RPBE on rescaled r2SCAN geometries run on molybdenum disilicide (MoSi₂) (I4/mmm, tetragonal), (001) cleavage through a layer of interstitial H, C11b-type structure, H coverage 2.44 nm⁻² (1 per 4 in-plane primitive cells), neutral supercell, cut across a 1.33 Å interplanar gap, both faces Si-terminated (remark: not checked against measurements) finished: change in rigid work of separation per H atom relative to the pure crystal = -0.46 eV, ideal cleavage strength (rigid separation, estimated at the opening where the r2SCAN stress peaks) = 31.7 GPa, relative change in maximum cleavage stress with respect to the pristine crystal, estimated at the separation where the r²SCAN traction peaks = -1.5 %